Calculated properties

Calculations on rhombohedral ZnMgGe2O6 [R3] with PBE yield a density of 5.379 g/cm³, a mean distance to the nearest neighbour of 1.923 Å, a lattice constant a of 5.025 Å, a lattice constant c of 14.02 Å and a mean distance from Ge to its 6 nearest neighbours of 1.933 Å.
Calculations on rhombohedral Pt3Te5Se [R3] with PBE+D3(BJ) yield a density of 10.25 g/cm³, a mean distance to the nearest neighbour of 2.647 Å, a lattice constant a of 6.938 Å, a lattice constant c of 15.18 Å, a mean distance from Se to its 3 nearest neighbours of 2.595 Å and a mean distance from Te to its 3 nearest neighbours of 2.693 Å.
Calculations on cubic TiBaO3 with PBEsol yield a density of 6.189 g/cm³, a mean distance to the nearest neighbour of 2.149 Å, a lattice constant a of 3.970 Å and a mean distance from Ba to its 12 nearest neighbours of 2.807 Å. Measurements on it find a density of 6.017 g/cm³ (cubic, above 393 K) and a = 4.012 Å (perovskite).
With PBE, we obtain for HfTiZr2O8 [P1] a density of 6.383 g/cm³, a mean distance to the nearest neighbour of 1.996 Å, a lattice constant a of 5.115 Å, a lattice constant b of 5.124 Å, a lattice constant c of 5.388 Å and a mean distance from Hf to its 7 nearest neighbours of 2.180 Å.
Calculations on cubic ordered Zn0.25Cd0.75Te [P-43m] with PBEsol yield a density of 5.810 g/cm³, a mean distance to the nearest neighbour of 2.710 Å, a lattice constant a of 6.390 Å, a mean distance from Zn to its 4 nearest neighbours of 2.651 Å and a mean distance from Cd to its 4 nearest neighbours of 2.808 Å.
Calculations on rhombohedral AgCu3O2 [R-3m] with PBE yield a density of 6.205 g/cm³, a mean distance to the nearest neighbour of 1.918 Å and a mean distance from Cu to its 2 nearest neighbours of 1.849 Å.
Calculations on monoclinic B12P6As3Bi2Sb [Pm] with r2SCAN yield a density of 5.381 g/cm³, a mean distance to the nearest neighbour of 2.038 Å, a lattice constant a of 5.901 Å, a lattice constant b of 6.787 Å, a lattice constant c of 8.320 Å and a β of the conventional cell of 90.50 °.
Calculations on monoclinic Al6NP2As3 [Cm] with r2SCAN yield a density of 3.273 g/cm³, a mean distance to the nearest neighbour of 2.234 Å, a lattice constant a of 14.13 Å, a lattice constant b of 3.815 Å, a lattice constant c of 9.051 Å and a β of the conventional cell of 105.8 °.
Calculations on monoclinic WMn3Co4P4 [Pm] with PBE yield a density of 8.470 g/cm³, a mean distance to the nearest neighbour of 2.276 Å, a lattice constant a of 5.887 Å, a lattice constant b of 3.506 Å, a lattice constant c of 6.728 Å and a β of the conventional cell of 90.15 °.
Calculations on orthorhombic Au2Rb5CsGe8 [Pmm2] with PBEsol yield a density of 4.886 g/cm³, a mean distance to the nearest neighbour of 2.891 Å, a lattice constant a of 6.943 Å, a lattice constant b of 12.32 Å, a lattice constant c of 6.102 Å and a mean distance from Rb to its 12 nearest neighbours of 3.768 Å.
With r2SCAN, we obtain for orthorhombic VNb4TaN6 [Amm2] a density of 9.205 g/cm³, a mean distance to the nearest neighbour of 2.170 Å, a lattice constant a of 5.526 Å, a lattice constant b of 8.820 Å, a lattice constant c of 5.090 Å and a mean distance from Nb to its 6 nearest neighbours of 2.196 Å.
Calculations on BaSrZrTiO6 [F-43m] with PBE yield a density of 5.586 g/cm³, a mean distance to the nearest neighbour of 2.179 Å, a lattice constant a of 8.178 Å, a mean distance from Ti to its 6 nearest neighbours of 1.987 Å and a mean distance from Zr to its 6 nearest neighbours of 2.102 Å.